Calculated properties

Within r²SCAN+rVV10, the reaction O-AlMe(OiPr)* + OH → O-Al(OiPr)(CH2)* + H2O (hydrogen abstraction by a radical; following O-H* + AlMe2(OiPr) → O-AlMe(OiPr)* + CH4; the grafted Al is bonded to one O and one OH of the surface) on (101) face of α-cristobalite (SiO<sub>2</sub>) bearing 4.9 single silanols (≡Si–OH) per square nanometre (1.63 nm² cell) is found to have a calculated thin-slab band gap with surface states for the starting surface of 5.27 eV and a calculated band gap of the thin slab after the reaction step (surface states included, any gas-phase product removed) of 3.11 eV.
The reaction SiH4(g) + Cl* → SiH3* + HCl(g) (exchange with a surface group; the two bonds swap partners) at a surface Si atom on Cl-passivated Si(111) (1.15 nm² cell) was studied in HSE06-D3(BJ)//r²SCAN+rVV10 (remark: its k-points omit Γ, so the gap may be too wide), where its calculated thin-slab band gap with surface states for the starting surface equals 1.61 eV, its slab HOMO energy vs. vacuum before reaction equals -6.34 eV, its position of the initial slab's lowest empty electronic state relative to E<sub>vac</sub> equals -4.73 eV, its calculated thin-slab band gap with surface states for the activated complex equals 1.61 eV, its calculated band gap of the thin slab after the reaction step (surface states included, any gas-phase product removed) equals 1.63 eV and its highest occupied level of the slab relative to the vacuum level after the reaction and removal of any gaseous product equals -6.16 eV.